Calculated properties

As1 Sc1 Y1(100) slab (P4/nmm), thickness t = 4.1 Å | DFT-HSE06 | density of states within about 0.2 eV of the Fermi energy: 0.886 states/eV per atom
Ag2 Ca1 Zn2(100) slab (I4/mmm), thickness t = 6.3 Å | DFT-HSE06 | density of states within about 0.2 eV of the Fermi energy: 0.329 states/eV per atom
Mo2 Se1 Te3 (Pm), two-dimensional structure, N = 3 layers | r2SCAN+rVV10+SOC | density of states within about 0.2 eV of the Fermi energy: 0.232 states/eV per atom
Mo1 Nb2 Ti1(110) slab (Fm3̄m), thickness t = 4.5 Å | DFT-HSE06 | density of states within about 0.2 eV of the Fermi energy: 1.059 states/eV per atom